Computed values

With r2SCAN+rVV10, we obtain for the band of the Ru-C stretch of CH bonded to two C and Ru (one mode per cell) at the reacting site before the step O-Ru(C5H5)* + HCOOH → O-Ru(O2CH)* + CpH (earlier: RuCp2 binds at O-H and loses Cp as CpH) on SiO₂(101) (α-cristobalite, 4.9 single silanols/nm²) (1.6 nm² per periodic cell) (remark: not checked against measurements; less sure, as it couples to atoms that were held) an infrared intensity (per cell, field normal to the surface) of 0.0 km/mol.